DFT results

[HSE06] interstitial Cl in a TiN(001)/a-HfO2/TiN(001) stack, distance to the outermost electrode plane 2.3 Å, interface 1, sheet density 8.6×10¹³ cm⁻² (remark: one site in one model; the defect moves or rebonds away from this site; includes a wider rearrangement of the stack; not checked against measurements): formation energy at the electrode's Fermi level (against Cl2 molecules) = -0.55 eV